First-principles data

Formula & Space group & Case & experiment & Theory & Remark & Result \\
\hline
PbGe(11-20) surface & R-3m, rhombohedral & film 6.9 angstroms in thickness & - & LDA & doubtful & near-Fermi-level density of states (DOS, window half-width ≈ 0.2 eV) 0.382 states/eV per atom \\
LuNi₂Ge₂(1 0 0) surface & I4/mmm, tetragonal & film 6.0 angstroms in thickness & - & PBE & - & near-Fermi-level density of states (DOS, window half-width ≈ 0.2 eV) 0.670 states/eV per atom \\
HfPdSi(0 1 0) surface & Pnma, orthorhombic & film 7.7 angstroms in thickness & - & revPBE & doubtful: it includes the strain energy of another functional's geometry & surface formation energy 2.1 J/m^2 \\
Sr₄Sb₄BiP₃ & I4mm, tetragonal & - & - & MACE-MPA-0 (machine-learned potential) & - & V/N 31 Å³ per atom \\
GeSb₂Te₄ & R3m, rhombohedral & 2D form, 2-layer stack & - & r2SCAN+rVV10 & - & mean distance to the closest neighbouring atom 2.966 Å; vertical distance between the top and bottom atoms 25.22 Å; avg. interlayer spacing 14.16 Å \\
stolzite (PbWO₄) & - & (0 0 1) facet, film 12.2 angstroms in thickness & bulk PbWO4 (scheelite, I41/a): band gap 3.9 eV & HSE06@PBE & - & calculated lowest direct band-gap energy E_dir 4.663 eV \\
ordered Al₁.₅In₀.₅O₃ & R3, rhombohedral & - & - & PBEsol+D3 & - & orientationally averaged effective hole mass (harmonic average) 2.243 m_0; mixing enthalpy with respect to R-3c In₂O₃ and R-3c Al₂O₃ 45.02 meV atom⁻¹ \\
ZnSnSb₂(1 1 0) surface & I-42d, tetragonal & film 8.9 angstroms in thickness & - & PBE+D3 & - & VBM depth below vacuum 4.4 eV \\
TaPbS₂ & P6₃/mmc, hexagonal & Nb dopant on a Ta site (Nb_Ta), x_Nb = 12.5% & - & PBEsol & doubtful: differences from other cells or methods may come from unequal k-meshes, smearings or other settings & unit cell dimension a 3.328 Å; lattice parameter c 17.77 Å; relative change in volume per atom 0.259 % \\
α-Sr2VO4 & I4/mmm & (001) surface, 12.6 Å film & - & r2SCAN & - & workfunction 2.0 eV \\
Sc3Al2GaN6 & R3 & neutral Ga-on-Sc antisite, 24-atom cell & - & r2SCAN+D3(BJ) & - & calculated largest spacing between adjacent energy levels near the Fermi level 3.204 eV; calculated HOMO-LUMO gap 3.204 eV \\
TiRuV4W2O20 & Pm & - & - & PBEsol & doubtful: it includes the strain energy of another functional's geometry & mixing enthalpy with respect to Pmn21 RuV₂WO₁₀ and Pmn21 TiV₂WO₁₀ -1.340 meV atom⁻¹ \\
ordered MgSn₀.₅Si₀.₅O₃ & R3, rhombohedral & - & - & LDA & - & calculated largest spacing between adjacent energy levels near the Fermi level 3.471 eV; calculated HOMO-LUMO gap 3.471 eV \\
montroydite (HgO) & - & Br dopant on an O site (Br_O), 1 out of 16 & - & MACE-MPA-0+D3(BJ) (machine-learned potential) & - & substitution energy E_sub 0.7 eV \\
CoCu₂ & P-3m1, trigonal & - & - & EAM (force field) & - & arithmetic mean of the Voigt and Reuss shear moduli 55.79 GPa; modulus of elasticity (Hill average) 146.9 GPa; C11 235.7 GPa; C12 97.31 GPa; C13 72.17 GPa; C33 244.9 GPa \\
L12 Fe3Pd & Pm-3m & (111) surface, 8.6 Å film & - & PBE & - & near-Fermi-level density of states (DOS, window half-width ≈ 0.2 eV) 1.210 states/eV per atom; spin polarization P close to the Fermi level -78.49 %; largest local spin magnetic moment μ_spin 2.905 μB \\
ScAlIn₂O₆ & R3, rhombohedral & - & - & r2SCAN & doubtful: it includes the strain energy of another functional's geometry & ΔHf -2.7 eV atom⁻¹ \\
TaPtS₂Se₂ & P-3m1, trigonal & - & - & PBE+D3(BJ) & - & near-Fermi-level density of states (DOS, window half-width ≈ 0.4 eV) 0.309 states/eV per atom \\
MnCoAl₂ & - & (110)-oriented slab, approximately 8 Å thick & - & PBEsol & - & workfunction 4.8 eV \\
ZrO2 & Pca21 & (100) surface, 10.5 Å film & ZrO2 (monoclinic, P21/c): mean surface energy 3.4 J/m² (surface enthalpy, anhydrous surface, averaged over facets, calorimetry on nanoparticles) & MACE-MPA-0 (machine-learned potential) & - & surface formation energy 1.0 J/m^2 \\
WSeTe & P6₃mc, hexagonal & 2D form, 3-layer stack & - & LDA & doubtful & E_vac − E_CBM 5.1 eV \\
Zr2BC & R-3m & - & - & PBE & - & near-Fermi-level density of states (DOS, window half-width ≈ 0.4 eV) 0.391 states/eV per atom \\
ordered Cd₀.₅Hg₀.₅S₀.₅Te₀.₅ & Cm, monoclinic & - & - & PBE & - & V/N 32 Å³ per atom \\
MoSeTe & P63mc & sheet, 1 layer & - & MS2 & doubtful & E_vac − E_CBM 4.3 eV \\